{"compound": "orthorhombic Mg₂La₃Pt₂AuIn", "space_group": "Amm2, orthorhombic", "system": "neutral native La interstitial (Laᵢ), 36-atom cell", "method": "HSE06", "D(E) averaged from about 0.4 eV below to about 0.4 eV above EF [states/eV per atom]": 0.520}
{"compound": "TiMo3Te8", "space_group": "Pmm2", "system": "neutral Mo vacancy (site 3 of 3), 24-atom cell", "method": "HISS", "D(E) averaged from about 0.4 eV below to about 0.4 eV above EF [states/eV per atom]": 0.283}
{"compound": "CrWB8", "space_group": "Pmmm", "method": "WC", "D(E) averaged from about 0.4 eV below to about 0.4 eV above EF [states/eV per atom]": 0.132}
{"compound": "RhPd3", "space_group": "Pm-3m", "system": "neutral Rh vacancy, 32-atom cell", "method": "HSE06", "D(E) averaged from about 0.4 eV below to about 0.4 eV above EF [states/eV per atom]": 1.108}
{"compound": "Cr2Pd9Sb", "space_group": "P4/mmm", "method": "HLE17", "D(E) averaged from about 0.4 eV below to about 0.4 eV above EF [states/eV per atom]": 0.887, "spin polarization near the Fermi level [%]": 41.13, "largest atomic spin magnetic moment [μ_B]": 4.081}
{"compound": "tetragonal Ta₃NbMo₄", "space_group": "P4/mmm, tetragonal", "system": "Hf atom occupying a Nb lattice site (HfNb), 1 in 4", "method": "PBEsol", "D(E) averaged from about 0.4 eV below to about 0.4 eV above EF [states/eV per atom]": 0.745}
{"compound": "rhombohedral MgTi₃Co₄", "space_group": "R-3m, rhombohedral", "system": "neutral Ti vacancy defect (VTi) (8-fold site), 32-atom cell", "method": "r²SCAN", "remark": "doubtful", "D(E) averaged from about 0.4 eV below to about 0.4 eV above EF [states/eV per atom]": 0.483, "spin polarization near the Fermi level [%]": 32.30, "total magnetization of the cell [μ_B]": 4.958, "largest atomic spin magnetic moment [μ_B]": 0.986}
{"compound": "tetragonal Ti₂Mo₂Ru", "space_group": "I4/mmm, tetragonal", "system": "Sc atom occupying a Ti lattice site (ScTi), 1 in 10", "method": "r²SCAN+D3(BJ)-ATM", "D(E) averaged from about 0.4 eV below to about 0.4 eV above EF [states/eV per atom]": 0.569}